r2SCAN meta-GGA gives an O atom (bonded to 3 In and 1 Ga at 1.88 to 2.31 Å) in InGaZnO4 (amorphous, quench rate = 3 K/ps) (melt-quench model no. 2, without defects) (remark: such values missed their lab check; a learned potential made the glass) a nuclear quadrupole coupling constant C_Q of ¹⁷O of -2.92 MHz and an asymmetry parameter of the nuclear quadrupole interaction of 0.58.